Relaxed structures from a DFT study of Cd on Si's site at the 30° Shockley partial in Si (Fd-3m)

They can include metastable forms and reference structures, such as a clean host or a free molecule. Learned potentials proposed many of the starting structures, and made any amorphous part.

The defect in the dipole's cell (CdSi575, charge -2), relaxed in r2SCAN:
576
Lattice="20.5541 -18.8822 0.9265 19.5229 18.8822 -0.7957 0 0 15.3992" pbc="T T T"
Si 11.99 9.032 -0.325
Si 27.567 9.823 -0.259
Si 16.499 5.887 -0.156
Si 25.385 6.667 -0.169
Si 25.362 9.016 -0.182
Si 14.229 9.819 -0.212
Si 14.246 12.187 -0.198
Si 16.552 3.531 -0.086
Si 23.23 3.527 -0.067
Si 23.173 5.88 -0.124
Si 18.724 6.669 -0.126
Si 18.702 9.026 -0.144
Si 20.927 9.807 -0.137
Si 20.934 12.164 -0.111
Si 23.154 12.948 -0.133
Si 16.489 12.965 -0.126
Si 16.54 15.328 -0.054
Si 23.19 15.305 -0.069
Si 21.021 2.74 -0.046
Si 18.788 16.112 -0.025
Si 12.382 -0.412 0.142
Si 18.916 -0.399 0.083
Si 14.553 0.389 0.07
Si 21.12 0.386 0.065
Si 12.424 -2.779 0.268
Si 25.764 -2.749 0.254
Si 28.063 -6.699 0.396
Si 10.287 -6.035 0.438
Si 10.284 -3.727 0.438
Si 30.284 -3.521 0.42
Si 30.281 -5.881 0.488
Si 8.047 -6.727 0.557
Si 32.525 -2.859 0.702
Si 5.875 -2.774 0.671
Si 5.954 -0.393 0.848
Si 3.79 0.407 0.938
Si 39.537 -0.401 1.067
Si 37.343 0.4 1.112
Cd 32.777 -0.418 1.214
Si 4.064 2.762 1.162
Si 6.333 3.528 1.243
Si 6.377 5.892 1.318
Si 33.122 3.578 1.436
Si 33.131 5.921 1.482
Si 8.627 6.647 1.517
Si 28.704 6.714 1.62
Si 28.688 9.051 1.636
Si 10.873 9.848 1.573
Si 9.188 -0.624 1.718
Si 10.952 2.694 1.678
Si 30.905 2.848 1.696
Si 13.136 5.88 1.676
Si 26.508 5.89 1.744
Si 15.353 9.033 1.725
Si 13.175 3.517 1.76
Si 26.556 3.536 1.799
Si 19.842 5.881 1.808
Si 15.366 6.671 1.752
Si 22.06 6.662 1.801
Si 22.036 9.016 1.785
Si 17.585 9.814 1.776
Si 24.253 9.797 1.751
Si 24.252 12.147 1.773
Si 17.598 12.175 1.8
Si 19.83 12.956 1.821
Si 24.481 0.385 1.948
Si 17.681 2.742 1.861
Si 24.356 2.74 1.857
Si 19.898 3.526 1.868
Si 19.879 15.314 1.89
Si 22.107 16.106 1.879
Si 15.599 -0.401 2.043
Si 22.275 -0.401 1.98
Si 28.796 -0.374 1.987
Si 11.248 0.368 2.038
Si 17.804 0.39 2.005
Si 17.957 -16.111 2.093
Si 20.184 -15.321 2.077
Si 20.18 -3.537 2.114
Si 15.727 -2.755 2.13
Si 22.398 -2.754 2.119
Si 20.24 -12.963 2.151
Si 15.817 -12.163 2.206
Si 22.468 -12.181 2.167
Si 15.82 -9.814 2.232
Si 22.486 -9.821 2.198
Si 18.037 -9.028 2.194
Si 24.717 -9.044 2.243
Si 18.016 -6.675 2.182
Si 24.707 -6.681 2.224
Si 13.571 -5.907 2.245
Si 20.233 -5.891 2.171
Si 13.529 -3.554 2.194
Si 26.906 -3.53 2.218
Si 26.936 -5.894 2.295
Si 9.169 -2.884 2.329
Si 29.128 -2.705 2.284
Si 29.2 -9.854 2.399
Si 11.387 -9.066 2.352
Si 11.375 -6.728 2.374
Si 31.443 -6.653 2.448
Si 30.812 0.621 2.415
Si 6.941 -5.957 2.501
Si 6.96 -3.618 2.545
Si 33.692 -5.884 2.648
Si 33.695 -3.515 2.66
Si 7.259 0.364 2.696
Si 35.967 -2.743 2.789
Si 2.718 -0.407 2.856
Si 0.528 0.397 2.907
Si 36.244 -0.385 3.036
Si 34.115 0.5 3.194
Si 7.48 2.705 3.15
Si 34.214 2.829 3.355
Si 32.028 6.713 3.426
Si 9.75 3.433 3.535
Si 9.755 5.823 3.474
Si 11.991 9.031 3.524
Si 29.799 3.728 3.565
Si 29.784 6.034 3.565
Si 11.989 6.651 3.574
Si 14.231 9.813 3.642
Si 27.582 9.809 3.589
Si 14.319 2.735 3.726
Si 27.663 2.76 3.726
Si 16.493 5.884 3.693
Si 23.183 5.879 3.724
Si 18.72 6.666 3.724
Si 25.394 6.67 3.675
Si 18.703 9.024 3.703
Si 25.368 9.021 3.665
Si 20.928 9.808 3.711
Si 14.247 12.18 3.652
Si 20.94 12.166 3.734
Si 23.165 12.95 3.713
Si 16.485 12.967 3.724
Si 21.028 2.74 3.802
Si 16.545 3.526 3.764
Si 23.237 3.525 3.779
Si 16.523 15.331 3.782
Si 23.213 15.308 3.775
Si 18.774 16.109 3.826
Si 18.957 -0.398 3.921
Si 25.494 -0.403 3.938
Si 21.16 0.387 3.903
Si 27.66 0.389 3.871
Si 21.274 -16.116 3.994
Si 23.517 -15.323 4.02
Si 19.059 -2.751 4.029
Si 12.23 -0.43 4.048
Si 14.443 0.386 3.95
Si 16.896 -15.286 4.051
Si 23.577 -12.963 4.095
Si 16.927 -12.94 4.114
Si 19.143 -12.161 4.086
Si 19.149 -9.809 4.116
Si 21.371 -9.03 4.119
Si 21.351 -6.676 4.106
Si 16.903 -5.893 4.108
Si 23.574 -5.899 4.133
Si 16.851 -3.54 4.055
Si 23.525 -3.543 4.067
Si 12.417 -2.775 4.125
Si 25.742 -2.749 4.104
Si 25.819 -12.187 4.16
Si 12.508 -9.838 4.247
Si 25.845 -9.82 4.182
Si 14.713 -9.029 4.166
Si 14.693 -6.681 4.158
Si 28.094 -6.656 4.245
Si 28.085 -9.036 4.295
Si 10.244 -5.915 4.295
Si 30.331 -5.827 4.338
Si 10.226 -3.554 4.301
Si 30.344 -3.435 4.27
Si 8.045 -6.727 4.408
Si 5.917 -2.793 4.512
Si 32.625 -2.691 4.608
Si 6.136 -0.431 4.634
Si 3.929 0.39 4.74
Si 30.895 0.643 4.805
Si 32.971 -0.359 5.031
Si 39.5 -0.408 4.954
Si 37.308 0.392 5.001
Si 4.086 2.755 5
Si 6.348 3.519 5.075
Si 6.388 5.888 5.158
Si 33.129 3.652 5.284
Si 33.133 5.977 5.343
Si 30.928 2.899 5.415
Si 8.633 6.648 5.36
Si 10.876 9.848 5.421
Si 10.925 2.679 5.543
Si 13.128 5.869 5.528
Si 28.691 6.731 5.523
Si 28.683 9.064 5.515
Si 13.161 3.502 5.614
Si 26.545 3.542 5.645
Si 26.498 5.896 5.602
Si 15.363 6.658 5.605
Si 22.062 6.661 5.646
Si 15.354 9.019 5.573
Si 22.036 9.014 5.631
Si 17.585 9.81 5.622
Si 24.252 9.795 5.599
Si 24.248 12.144 5.626
Si 17.604 12.172 5.641
Si 28.954 -0.351 5.73
Si 17.685 2.742 5.706
Si 24.345 2.744 5.717
Si 19.901 3.526 5.715
Si 19.844 5.88 5.654
Si 19.837 12.953 5.667
Si 19.888 15.312 5.728
Si 22.12 16.106 5.718
Si 15.633 -0.402 5.848
Si 17.829 0.39 5.826
Si 20.183 -15.32 5.936
Si 22.232 -0.402 5.868
Si 24.422 0.39 5.853
Si 17.956 -16.119 5.954
Si 20.237 -12.961 6.004
Si 22.466 -12.174 6.02
Si 22.488 -9.815 6.048
Si 18.039 -9.022 6.047
Si 18.014 -6.671 6.037
Si 20.231 -5.891 6.025
Si 13.535 -3.557 6.043
Si 20.175 -3.537 5.968
Si 15.732 -2.755 5.972
Si 22.39 -2.755 5.974
Si 11.096 0.348 5.988
Si 15.827 -12.147 6.055
Si 15.824 -9.801 6.084
Si 24.721 -9.034 6.095
Si 24.715 -6.671 6.071
Si 13.575 -5.909 6.088
Si 26.949 -5.878 6.142
Si 26.916 -3.51 6.061
Si 29.15 -2.687 6.126
Si 29.203 -9.85 6.245
Si 11.387 -9.068 6.177
Si 11.378 -6.731 6.174
Si 31.443 -6.65 6.301
Si 9.144 -2.874 6.307
Si 6.935 -5.961 6.355
Si 6.944 -3.624 6.424
Si 33.689 -5.885 6.492
Si 33.72 -3.512 6.552
Si 7.101 0.393 6.647
Si 35.986 -2.757 6.653
Si 2.789 -0.407 6.653
Si 0.599 0.395 6.713
Si 36.149 -0.392 6.912
Si 9.149 -0.622 6.961
Si 33.934 0.422 7.034
Si 7.452 2.724 7.019
Si 34.158 2.785 7.175
Si 9.748 5.83 7.326
Si 32.023 6.734 7.288
Si 9.736 3.443 7.39
Si 29.847 3.566 7.41
Si 29.823 5.922 7.407
Si 11.986 6.651 7.423
Si 11.992 9.03 7.371
Si 27.564 9.829 7.444
Si 16.503 5.878 7.54
Si 25.382 6.669 7.53
Si 25.36 9.019 7.518
Si 14.232 9.813 7.481
Si 14.253 12.183 7.492
Si 14.333 2.734 7.571
Si 27.659 2.769 7.57
Si 16.554 3.525 7.612
Si 23.227 3.529 7.633
Si 23.171 5.882 7.577
Si 18.725 6.667 7.571
Si 18.704 9.025 7.55
Si 20.929 9.805 7.56
Si 20.937 12.162 7.585
Si 23.158 12.947 7.564
Si 16.497 12.957 7.568
Si 16.554 15.317 7.635
Si 23.193 15.303 7.628
Si 25.622 -0.394 7.748
Si 27.831 0.419 7.663
Si 21.018 2.74 7.655
Si 18.799 16.106 7.67
Si 21.294 -16.118 7.836
Si 12.384 -0.413 7.842
Si 18.909 -0.399 7.788
Si 14.555 0.388 7.77
Si 21.11 0.386 7.772
Si 16.862 -15.319 7.899
Si 23.533 -15.324 7.86
Si 23.584 -12.965 7.938
Si 19.131 -12.175 7.937
Si 16.841 -3.537 7.908
Si 23.531 -3.536 7.915
Si 19.048 -2.751 7.882
Si 16.908 -12.961 7.965
Si 25.826 -12.194 8.004
Si 19.146 -9.817 7.966
Si 25.847 -9.824 8.029
Si 14.706 -9.03 8.02
Si 21.37 -9.033 7.97
Si 14.682 -6.681 8.013
Si 21.355 -6.676 7.954
Si 16.893 -5.891 7.961
Si 23.581 -5.894 7.981
Si 12.424 -2.779 7.968
Si 25.757 -2.745 7.952
Si 12.489 -9.807 8.105
Si 28.085 -9.039 8.144
Si 28.089 -6.658 8.096
Si 10.287 -6.035 8.138
Si 10.285 -3.727 8.137
Si 30.326 -3.439 8.131
Si 30.324 -5.832 8.192
Si 8.046 -6.723 8.259
Si 5.878 -2.775 8.369
Si 32.601 -2.715 8.494
Si 5.966 -0.395 8.543
Si 3.807 0.407 8.631
Si 39.56 -0.408 8.753
Si 37.367 0.394 8.796
Si 4.07 2.763 8.86
Si 6.337 3.529 8.941
Si 32.821 -0.374 8.958
Si 6.38 5.894 9.017
Si 33.12 3.611 9.143
Si 33.131 5.95 9.186
Si 8.629 6.648 9.213
Si 28.697 6.724 9.328
Si 28.684 9.061 9.342
Si 10.876 9.842 9.269
Si 9.19 -0.625 9.417
Si 10.952 2.692 9.377
Si 30.91 2.876 9.37
Si 13.137 5.877 9.373
Si 26.503 5.897 9.446
Si 15.37 6.66 9.445
Si 15.358 9.019 9.414
Si 13.175 3.515 9.458
Si 26.549 3.544 9.501
Si 19.84 5.882 9.508
Si 22.058 6.664 9.502
Si 22.035 9.017 9.485
Si 17.588 9.808 9.472
Si 24.251 9.799 9.452
Si 24.251 12.148 9.474
Si 17.604 12.168 9.496
Si 19.835 12.951 9.518
Si 17.68 2.741 9.563
Si 24.35 2.744 9.56
Si 19.897 3.527 9.569
Si 19.885 15.308 9.588
Si 22.113 16.104 9.576
Si 15.596 -0.401 9.745
Si 22.27 -0.401 9.686
Si 28.833 -0.374 9.661
Si 11.25 0.366 9.738
Si 17.8 0.39 9.71
Si 24.475 0.389 9.656
Si 17.966 -16.119 9.792
Si 20.192 -15.323 9.775
Si 20.24 -12.965 9.85
Si 20.177 -3.536 9.814
Si 15.726 -2.754 9.832
Si 22.393 -2.754 9.82
Si 15.821 -12.159 9.907
Si 22.47 -12.18 9.866
Si 15.821 -9.81 9.933
Si 22.488 -9.82 9.896
Si 18.037 -9.027 9.894
Si 24.72 -9.041 9.943
Si 18.015 -6.674 9.882
Si 24.709 -6.678 9.921
Si 13.57 -5.904 9.947
Si 20.232 -5.891 9.871
Si 13.528 -3.552 9.895
Si 26.903 -3.525 9.916
Si 26.94 -5.889 9.996
Si 9.17 -2.885 10.029
Si 29.13 -2.705 9.996
Si 30.902 0.611 9.971
Si 29.201 -9.851 10.096
Si 11.383 -9.057 10.058
Si 11.373 -6.721 10.077
Si 31.449 -6.657 10.15
Si 6.94 -5.955 10.203
Si 6.96 -3.617 10.247
Si 33.701 -5.906 10.338
Si 33.742 -3.539 10.404
Si 7.261 0.363 10.398
Si 36.012 -2.772 10.496
Si 2.739 -0.41 10.543
Si 0.557 0.396 10.587
Si 36.3 -0.416 10.714
Si 34.13 0.38 10.782
Si 7.48 2.703 10.85
Si 34.202 2.758 11.014
Si 32.028 6.719 11.132
Si 9.75 3.43 11.233
Si 9.753 5.821 11.172
Si 11.991 9.024 11.221
Si 29.802 3.709 11.268
Si 29.79 6.02 11.258
Si 11.988 6.646 11.27
Si 14.236 9.792 11.326
Si 27.579 9.812 11.294
Si 14.258 12.151 11.338
Si 14.318 2.736 11.426
Si 27.659 2.767 11.426
Si 16.493 5.884 11.394
Si 23.181 5.881 11.425
Si 18.719 6.667 11.424
Si 25.392 6.674 11.379
Si 18.702 9.025 11.404
Si 25.366 9.024 11.367
Si 20.927 9.808 11.412
Si 20.94 12.166 11.437
Si 16.492 12.951 11.422
Si 23.164 12.95 11.414
Si 21.027 2.742 11.503
Si 16.544 3.526 11.465
Si 23.236 3.527 11.482
Si 16.54 15.312 11.502
Si 23.212 15.309 11.477
Si 18.785 16.102 11.525
Si 18.956 -0.398 11.624
Si 25.533 -0.399 11.625
Si 21.16 0.388 11.607
Si 27.711 0.399 11.566
Si 21.282 -16.117 11.691
Si 16.886 -15.32 11.744
Si 23.521 -15.323 11.718
Si 19.058 -2.751 11.731
Si 12.228 -0.429 11.749
Si 14.439 0.386 11.652
Si 16.917 -12.963 11.813
Si 23.578 -12.963 11.794
Si 19.136 -12.175 11.785
Si 19.145 -9.818 11.815
Si 21.368 -9.035 11.818
Si 21.349 -6.679 11.804
Si 16.903 -5.893 11.808
Si 23.574 -5.9 11.831
Si 16.85 -3.54 11.755
Si 23.523 -3.543 11.765
Si 12.416 -2.775 11.826
Si 25.743 -2.749 11.805
Si 25.82 -12.189 11.859
Si 12.507 -9.833 11.949
Si 25.845 -9.821 11.881
Si 14.713 -9.029 11.867
Si 14.693 -6.68 11.858
Si 28.092 -6.66 11.946
Si 28.084 -9.04 11.994
Si 10.242 -5.912 11.998
Si 30.332 -5.84 12.039
Si 10.224 -3.552 12.002
Si 30.349 -3.449 11.978
Si 8.043 -6.724 12.112
Si 5.916 -2.792 12.213
Si 32.641 -2.729 12.327
Si 6.134 -0.43 12.336
Si 3.926 0.388 12.442
Si 30.968 0.597 12.431
Si 39.534 -0.412 12.622
Si 33.043 -0.398 12.684
Si 37.358 0.388 12.681
Si 4.084 2.753 12.7
Si 6.347 3.516 12.775
Si 6.385 5.883 12.858
Si 33.144 3.609 12.968
Si 33.138 5.946 13.03
Si 30.946 2.85 13.097
Si 8.63 6.642 13.058
Si 10.872 9.836 13.119
Si 10.924 2.68 13.244
Si 13.126 5.87 13.229
Si 28.701 6.715 13.223
Si 28.688 9.053 13.213
Si 13.159 3.502 13.314
Si 26.502 5.896 13.301
Si 15.36 6.661 13.304
Si 22.061 6.663 13.348
Si 15.352 9.024 13.275
Si 22.034 9.016 13.333
Si 17.585 9.81 13.325
Si 24.25 9.796 13.302
Si 24.246 12.145 13.329
Si 17.602 12.171 13.35
Si 29.01 -0.364 13.416
Si 17.685 2.744 13.407
Si 24.35 2.743 13.416
Si 19.901 3.527 13.416
Si 26.549 3.543 13.351
Si 19.843 5.882 13.355
Si 19.834 12.954 13.369
Si 19.887 15.313 13.437
Si 22.117 16.107 13.42
Si 15.632 -0.402 13.548
Si 17.828 0.392 13.527
Si 24.45 0.389 13.546
Si 20.185 -15.32 13.63
Si 22.251 -0.402 13.561
Si 17.962 -16.122 13.652
Si 20.237 -12.962 13.702
Si 22.466 -12.176 13.718
Si 22.486 -9.817 13.746
Si 18.038 -9.027 13.746
Si 18.015 -6.674 13.735
Si 20.231 -5.892 13.724
Si 13.535 -3.558 13.743
Si 20.177 -3.538 13.667
Si 15.732 -2.755 13.672
Si 22.393 -2.755 13.674
Si 11.092 0.348 13.689
Si 15.826 -12.156 13.752
Si 15.823 -9.809 13.781
Si 24.719 -9.038 13.794
Si 24.712 -6.674 13.769
Si 13.576 -5.91 13.788
Si 26.944 -5.886 13.842
Si 26.912 -3.516 13.757
Si 29.146 -2.706 13.828
Si 29.198 -9.86 13.945
Si 11.387 -9.068 13.88
Si 11.378 -6.732 13.875
Si 31.44 -6.667 14.004
Si 9.142 -2.873 14.008
Si 6.933 -5.959 14.057
Si 6.942 -3.622 14.125
Si 33.7 -5.934 14.168
Si 33.726 -3.59 14.247
Si 35.98 -2.765 14.354
Si 2.776 -0.405 14.355
Si 0.581 0.394 14.417
Si 7.094 0.393 14.351
Si 36.22 -0.4 14.569
Si 34.066 0.417 14.631
Si 9.144 -0.62 14.663
Si 7.449 2.724 14.721
Si 34.186 2.761 14.856
Si 9.746 5.83 15.027
Si 32.033 6.712 14.98
Si 9.734 3.443 15.09
Si 29.868 3.527 15.112
Si 29.837 5.891 15.101
Si 11.984 6.652 15.125
Si 14.332 2.736 15.272
Si 27.67 2.76 15.268
Si 25.649 -0.397 15.441
Si 27.863 0.416 15.356
Si 21.286 -16.12 15.537
Si 16.866 -15.307 15.593
Si 23.525 -15.331 15.56
Si 23.576 -12.973 15.638
Si 19.136 -12.169 15.636
Si 16.842 -3.539 15.606
Si 23.537 -3.535 15.614
Si 19.05 -2.752 15.581
Si 16.916 -12.954 15.663
Si 25.817 -12.207 15.703
Si 19.15 -9.814 15.666
Si 25.834 -9.842 15.728
Si 14.707 -9.035 15.718
Si 21.372 -9.031 15.669
Si 14.683 -6.686 15.711
Si 21.358 -6.674 15.653
Si 16.893 -5.893 15.659
Si 23.583 -5.893 15.681
Si 12.493 -9.824 15.799
Si 28.067 -9.068 15.844
